DFT results

At the HSE06 level, Zn₂Cd₃HgO₆ (P1, #1) (remark: doubtful: it includes the strain energy of another functional's geometry) shows a mixing energy relative to ZnCd₂O₃ and ZnHg₂O₃ in the Cc structure of -1.132 meV per atom.